Computed values

At the transition-state theory on optB88-vdW//r2SCAN+rVV10 (no better than guessing on published processes) level, the initial uptake of MoCl5 after the inhibitor butyltrihydroxysilane (100 Pa; a layer with a one-molecule gap in each cell wherever it stays) on bare TiN(100) versus amorphous SiO2 with 4.1 OH per nm² (precursor at 10 Pa) (remark: r2SCAN+rVV10 missed its lab check on sticking probabilities; first steps on ideal surfaces, not a film's selectivity; one patch of a glass that a learned potential made; the limits are for a further step that takes 1 s or no time; the slab has a lower form; this approach missed its lab check on selectivity; uptake on SiO2 is rough; uptake on TiN(100) may be too low) shows a lower bound of log10 of the TiN(100)-to-SiO$_{2}$ uptake-rate ratio at 250 °C of -9.8, a lower bound of log10 of the TiN(100)-to-SiO$_{2}$ uptake-rate ratio at 400 °C of -8.1, an upper limit of log10 of the uptake rate on TiN(100) over that on SiO$_{2}$ at 250 °C of 0.5 and an upper limit of log10 of the uptake rate on TiN(100) over that on SiO$_{2}$ at 400 °C of 1.0.